When fluorine substituting for oxygen in rutile TiO2 (charge +1) is calculated with r2SCAN, the 3-atom average of the Ti net atomic charge (Bader) at 2.1 Å from the defect center is 2.34 e, the Bader charge of one O atom 2.5 Å from the defect center is -1.18 e, the 4-atom average of the O net atomic charge (Bader) at 2.7 Å from the defect center is -1.16 e, the 4-atom average of the O net atomic charge (Bader) at 2.8 Å from the defect center is -1.17 e, the 2-atom average of the O net atomic charge (Bader) at 2.9 Å from the defect center is -1.17 e and the 2-atom average of the O net atomic charge (Bader) at 3.3 Å from the defect center is -1.17 e. We ran r2SCAN on r2SCAN+rVV10 geometries on a surface Ti atom (bonded to 5 N, and to O of the adsorbate; 0.1 Å below the adsorbate-free surface's top heavy atom) beside intact adsorbed EtCOOH on clean (100) surface of TiN (coverage 0.86 per nm²) (remark: at best metastable, as a reacted form is lower) and found that its ground-state q_Bader(Ti) is 1.89 e and its Bader atomic charge q(Ti) in the core-hole final state, hole charge counted is 1.51 e. We ran r2SCAN on r2SCAN+rVV10 geometries on a Ti atom (bonded to 4 Cl, and to O and Ru of the surface) of intact adsorbed TiCl4 on 0.25 ML O(hcp)/Ru(0001)-(2×2) (coverage 0.99 per nm²) (remark: partly dissociated, with a bond stretched by over 18%; at best metastable, as a reacted form is lower; a bond of the surface opens) and found that its ground-state q_Bader(Ti) is 1.96 e, its Bader atomic charge q(Ti) in the core-hole final state, hole charge counted is 1.62 e and its screening electrons gained by the adsorbate with the core hole (Bader count, which overstates charge transfer) is 1.18. When a surface Ti atom (bonded to 7 Si, and to C and Co of the adsorbate; 0.1 Å below the adsorbate-free surface's top heavy atom) beside intact adsorbed CoCp(CO)2 on bare (001) surface of C54-TiSi2 (coverage 0.64 per nm²) is calculated with r2SCAN on r2SCAN+rVV10 geometries (remark: the thin slab distorts; the surface is metastable, as it has a lower form; at best metastable, as a reacted form is lower; a bond of the surface opens), the ground-state q_Bader(Ti) is 1.33 e and the Bader atomic charge q(Ti) in the core-hole final state, hole charge counted is 0.92 e. When Ti on In's site at the antiphase boundary on (110) in InP (F-43m) (after sliding sideways from the ideal structure, charge +1) is calculated with r2SCAN, the Bader charge of Ti at the site nearest the fault plane is 1.45 e, the shortest interatomic distance from Ti at the site adjacent to the fault plane (closest site) is 2.369 Å, the Bader charge on Ti in the bulk-like region far from the fault is 1.64 e and the nearest-neighbor distance of Ti far from the fault is 2.409 Å. We ran r2SCAN+rVV10 on one Ti atom on free-standing monolayer 1H-WSe2 with O in place of one Se of the upper face (where it lands from above) and found that its q_Bader(Ti) is 1.26 e, its Hirshfeld spin population of Ti, N↑ − N↓ is 1.37 Bohr magnetons, its total spin moment of the cell is 2 Bohr magnetons, its nearest-neighbour Ti–O distance is 1.82 Å, its nearest-neighbour Ti–W distance is 2.58 Å and its nearest-neighbour Ti–Se distance is 2.59 Å. When TiAl3 (I4/mmm) (D022 structure) is calculated with r2SCAN, the Bader charge of Ti (on the site beside 12 Al) is 0.85 e and the Bader charge of Al (on the site beside 4 Ti and 8 Al) is -0.26 e. When titanium diffusion by exchange with a vacancy in TaSi2 (P6_222) (on Ta's site, paired with a vacancy of Ta) is calculated with r2SCAN, the QB(Ti, TS) from Bader charge analysis is 1.25 e, the Ti magnetic moment at the saddle point is 0.0 Bohr magnetons, the relaxation volume at the saddle point is 2.7 Å3, the minimum Ti-Si distance at the transition state is 2.56 Å and the minimum Ti-Ta distance at the transition state is 3.24 Å.